Computed values

[LC-ωPBE-D3(BJ)/SMD//B3LYP-D4] the aqueous cleavage of the Si-H bond of SiH(SiH3)2-H (a cluster model of silicon) by HF, 6 further explicit waters, etchant at 1 mol/L, associative path (remark: this method missed its lab check; the change with temperature is unreliable): base-10 logarithm of the per-bond Eyring rate in s⁻¹ at 80 °C and an etchant concentration of 1 mol L⁻¹ = -1.4
[r2SCAN] HfO₂ (polar orthorhombic Pca2₁) doped with Tb on 6.25% of the cation sublattice and charge-balanced by vacancies on 1.56% of O sites, stress-free, one quasi-random Hf30Tb2O63 cell: average low-frequency dielectric constant at constant strain = 21.9, static k value along the long a-axis at fixed strain = 19.3, εb at fixed strain (static) = 23.3, static dielectric tensor component ε33 at fixed strain, with 3 along the polar axis c = 23.0
[HSE06 on r2SCAN geometries] amorphous oxide of Ga and Zn in the atomic ratio 2:1, Ga atom (bonded to 4 O; 3.96 Å from the defect) at an O vacancy (charge 0; the missing O was bonded to 2 Ga and 1 Zn; nearest metals Ga at 1.5 Å, Ga at 1.6 Å, Zn at 2.4 Å, Zn at 3.1 Å and Ga at 3.2 Å) (remark: such values missed their lab check; a learned potential made the glass): ⁷¹Ga quadrupolar coupling constant C_Q = 18.0 MHz
[r2SCAN] CuAu-I ordered GaInAs₂, substitutional Si impurity at the Ga site (Si_Ga), In and Ga in alternate (001) planes (the real alloy is mostly random), charge +1, D2d symmetry, local vibrational mode: the highest of 2, 2-fold degenerate: proportion of the vibrational mode's kinetic energy localised on the silicon of the defect = 0.83, highest single-atom kinetic energy fraction of the mode among 4 As neighbors at 2.41 Å from the defect Si atom = 0.04, proportion of the vibrational mode's kinetic energy carried by an As neighbour 2.41 Å away from the Si of the defect (2nd greatest share of 4 such neighbours) = 0.04, kinetic energy distribution (KED) fraction for the 3rd most contributing of 4 As atoms located 2.41 Å from the defect Si = 0.04, E_kin(atom)/E_kin(mode) for As at 2.41 Å from the defect Si (rank 4 of 4 such atoms, largest share first) = 0.04
[HSE06-D3(BJ)//r2SCAN+rVV10] hydroxylated α-Al₂O₃(0001), with 15.3 bridging OH per nm², reaction O-H* + Ta(OEt)5 → O-Ta(OEt)4* + EtOH (first ligand exchange), 1.37 nm² cell: theoretical pre-reaction bandgap of the thin slab with surface states included = 5.60 eV, highest occupied orbital energy E_HOMO of the unreacted slab (vacuum level at zero) = -6.36 eV, vacuum-referenced LUMO level of the slab prior to the reaction = -0.76 eV, theoretical thin-slab band gap including surface states after the reaction and removal of any gaseous product = 5.16 eV, position of the slab's highest filled level on the vacuum scale following the reaction and release of any volatile product = -5.75 eV, post-reaction slab LUMO (vs. vacuum, any volatile product removed) = -0.59 eV
[PBEsol on HSE06 geometries] 4H-SiC (No. 186), Cl–Ti defect pair (Cl_C–Ti_Si), 4H polytype, charge 0, spin 1/2, on the quasi-cubic site of C and the quasi-cubic site of Si, about Cs symmetry, nucleus: Si with 4 C at 1.84 to 1.94 Å, 2.7 Å from the atom with the most spin, mean of 2 alike (remark: the ground state is unsure): N↑ − N↓ in the atom's Voronoi cell = 0.025 electrons
[r2SCAN ΔSCF on HSE06 geometries] non-crystalline Hf₀.₅Zr₀.₅O₂ layer over a non-crystalline SiO₂ underlayer, Hf atom (bonded to 6 O at 2.02 to 2.22 Å and 1 H at 2.20 Å; bonded to the added H; 3.4 Å into the amorphous Hf0.5Zr0.5O2 from the interface) at interstitial H (charge -2; spin moment 1 μB; 4.5 Å into the amorphous Hf0.5Zr0.5O2 from the interface) in a stack (remark: atoms' shifts narrowly missed their lab check; one small model of the interface; the mean of any spin-split line; includes a wider rearrangement of the stack; includes a move of the unpaired electrons, which photoemission may not show; the frozen core made Hf's shifts 21% too large in test molecules): Hf 4f BE shift vs. the same atom without the defect = -0.88 eV
[r2SCAN] amorphous oxide of In and Ga in the atomic ratio 1:2, 18 O atoms (those within 4 Å of the defect) at an O vacancy holding two H (charge 0; as two H on metals; the missing O was bonded to 2 Ga; nearest metals Ga at 1.7 Å, Ga at 1.9 Å, Ga at 2.6 Å, In at 3.4 Å and In at 3.5 Å) (remark: not checked against measurements; a learned potential made the glass; includes a lasting rearrangement of the glass): average defect-induced change in the initial-state O 1s binding energy of the same atoms = 0.04 eV
[r2SCAN] GaSb (No. 216), in tension along [111], other stresses relaxed (remark: past the first instability in r2SCAN): transverse strain ε_[1-10] under an applied tensile strain of 15% = -1.4 %, transverse strain ε_[1-10] under an applied tensile strain of 16% = -1.4 %, transverse strain ε_[1-10] under an applied tensile strain of 17.5% = -1.4 %, transverse strain ε_[1-10] under an applied tensile strain of 20% = -1.3 %
[TASK on r2SCAN geometries] La-doped InGaZnO₄ (R3m, 11.1% of Zn sites substituted, 1.4×10²¹ cm⁻³), crystal with Ga and Zn in separate layers, periodic array of neutral dopants, at the undoped r2SCAN lattice, no spin-orbit coupling (remark: not checked against measurements): band velocity renormalization v/v_undoped at the Fermi surface (corrected for Brillouin-zone folding) = 0.99, spectral weight of the band crossing EF after unfolding = 95 %, La character of the band at the Fermi surface = 1.1 %, replaced-atom character of the undoped band at the Fermi surface = 0.8 %
[RPBE//rev-vdW-DF2] HCO(ads) → CH(ads) + O(ads) on HfN(100) with mixed Hf/N termination: activation barrier relative to the adsorbed reactant = 1.39 eV
[ωB97M-V/SMD//B3LYP-D4 with no outer waters] aqueous [In(C10H13N2O8)(H2O)], capped trigonal prismatic, singlet, ligand bound by 2 amine N and 4 carboxyl O, protonated at carboxyl O; ligand, in any protonation state: ethylenediaminetetraacetate: IAO-derived charge on the indium atom = 1.44 e, intrinsic atomic orbital charge on the ethylenediaminetetraacetate ligand = -1.61 e, total IAO partial charge of the H₂O ligand = 0.17 e, partial charge on the most positive H atom from intrinsic atomic orbital analysis = 0.444 e
[r2SCAN+rVV10] otherwise bare β2(2×4)-reconstructed InAs(001) surface, reaction Cl* → Cl(g) (desorption of a radical) at a surface In atom at the trench's edge, a neighbouring As bears nothing, 2.96 nm² cell: In-Cl interatomic distance before bond rupture = 2.38 Å
[r2SCAN+rVV10] amorphous InGaZnO₄ surface model (OH coverage = 6.9 nm⁻²), band of the symmetric N-C stretch of CH3 bonded to N (one mode per cell) at the reacting site before the step O-H* + O-SiMe2(NMe2)* → (O)2SiMe2* + HNMe2 (earlier: SiMe2(NMe2)2 binds at O-H and loses NMe2 as HNMe2), 1.2 nm² cell (remark: not checked against measurements; one small patch, and a learned potential made the glass): integrated IR absorption intensity per cell, polarised along the surface normal = 12 km/mol
[r2SCAN+rVV10 on rescaled r2SCAN geometries] MoN (Pnma), P trapped at a vacancy of Mo (remark: not checked against measurements; the small cell strains the interstitial, raising its energy): log₁₀(N_vac/N_host) for a trapped P fraction of 0.5 at T = 100 °C = -28.9, log₁₀(N_vac/N_host) for a trapped P fraction of 0.5 at T = 400 °C = -16.1, log₁₀(N_vac/N_host) for a trapped P fraction of 0.5 at T = 800 °C = -10.1
[rev-vdW-DF2] GaN(10-10) fully covered with Ga–NH₂ and N–H groups (one adsorbate per top-layer Ga or N), band of the symmetric N-H stretch of weakly hydrogen-bonded NH2 bonded to Ga and Hf (one mode per cell) at the reacting site after the step N-H* + HfCl4 → N-HfCl3* + HCl, 1.0 nm² cell (remark: the product may have lower forms): harmonic frequency = 3296 cm-1
[PBEsol on r2SCAN geometries] NbB₂ (No. 191), Zn hopping between interstitial positions (remark: not checked against measurements): activation energy for migration in three dimensions = 3.25 eV, dissolution energy of Zn at the rate-limiting saddle point (reference: bulk zinc) = 10.80 eV, true interstitial energy above the ground-state configuration on a host lattice site = 3.12 eV, diffusion barrier between interstitial sites, excluding paths that rest on a host atom's site = 0.14 eV
[LAK on r2SCAN geometries] amorphous oxide of In and Ga in the atomic ratio 2:1, O atom (neighbours Ga at 1.88 Å (which has 4 O), In at 2.11 Å (3 O), In at 2.23 Å (6 O), In at 2.47 Å (6 O); 3.99 Å from the defect) at an O vacancy holding one H (charge 0; as H on metal; the missing O was bonded to 2 In and 2 Ga; nearest metals Ga at 1.9 Å, Ga at 2.1 Å, In at 2.2 Å, In at 2.6 Å and Ga at 3.4 Å) (remark: a learned potential made the glass; the structure isn't a minimum in HSE06; it may ionize in a larger cell; this form is never the stable one in HSE06): s contribution to the local spin moment in the PAW sphere = 0.005 electrons, p spin population ρp inside the atom's PAW sphere = 0.047 electrons
[PBEsol + Kubo-Greenwood] AlRu (No. 221), palladium atoms randomly occupying ruthenium lattice sites, 2.8 per 100 lattice sites, or 6% of the Ru sites, atoms at rest, averaged over directions: residual resistivity ρ0 = 5.9 μΩ·cm, concentration-normalised residual resistivity of the defects = 2.1 μΩ cm per % of sites
[r2SCAN on HSE06 geometries] monoclinic ZrO₂ (No. 14), C–Y defect pair (C_O–Y_Zr), charge +2, spin 1/2, on the O site with 3 Zr at a mean 2.09 Å, about C1 symmetry, nucleus: Zr with 6 O at 2.07 to 2.24 Å and 1 C at 2.31 Å, 2.31 Å from the atom with the most spin (remark: the isotropic part lacks core polarization; in a test radical the isotropic part was over 25% off the all-electron value): b(⁹¹Zr) (axial hf coupling, A∥ = a + 2b) = -11.9 MHz
[transition-state theory on HSE06-D3(BJ)//r2SCAN+rVV10 with a ωB97M-V cluster correction] Ge(110), with one H on each top Ge atom, etch step (*Ge)(*GeH)2Ge(CH3) + HF(g) → (*Ge)(*GeH)GeF(CH3) + *GeH2 (HF breaking the Ge-Ge chain bond), 1.36 nm² cell (remark: r2SCAN+rVV10 missed its lab check on barriers): log₁₀[r(1 Torr, 25 °C)/s⁻¹] for reaction from the gas phase (r per free site) = -32.8, log₁₀[r(1 Torr, 250 °C)/s⁻¹] for reaction from the gas phase (r per free site) = -17.4, log₁₀[r(1 Torr, 600 °C)/s⁻¹] for reaction from the gas phase (r per free site) = -9.1, log10(k/s⁻¹) for barrier crossing from the adsorbed state at 25 °C = -25.9
[PBE0-D3(BJ)/SMD//B3LYP-D4] aqueous oxidation of the Si-Sb bond of SiH2(OH)-SbH2 (a cluster model of antimony-doped silicon) by ClO⁻, 3 further explicit waters, etchant at 1 mol/L, one-step oxidation (remark: this method missed its lab check; only the oxidant's O transfer was searched, and its Cl transfer may be much faster): maximum Gibbs energy rise from the reactants or any minimum to a later transition state at 25 °C = 43.0 kJ mol⁻¹, base-10 logarithm of the per-bond Eyring rate in s⁻¹ at 25 °C and an etchant concentration of 1 mol L⁻¹ = 5.3
[r2SCAN on HSE06 geometries] wurtzite AlN (No. 186), Y–vacancy defect pair (Y_Al–Va_N), charge -2, spin 1/2, about Cs symmetry, nucleus: N with 4 Al at 1.86 to 1.99 Å, 3.53 Å from the atom with the most spin, mean of 2 alike (remark: in a test radical the isotropic part was over 25% off the all-electron value): ¹⁴N isotropic hyperfine coupling constant = 35.5 MHz, dipolar hyperfine coupling T of ¹⁴N (A∥ = A_iso + 2T) = 2.62 MHz
[LAK on r2SCAN geometries] amorphous oxide of In and Ga in the atomic ratio 3:1, O atom (bonded to 4 In; 3.46 Å from the defect) at interstitial H (charge +1; as a hydroxyl; nearest metals Ga at 2.2 Å, In at 2.6 Å, In at 3.0 Å, Ga at 3.1 Å and In at 3.2 Å) (remark: such values missed their lab check; a learned potential made the glass): ¹⁷O C_Q = -1.68 MHz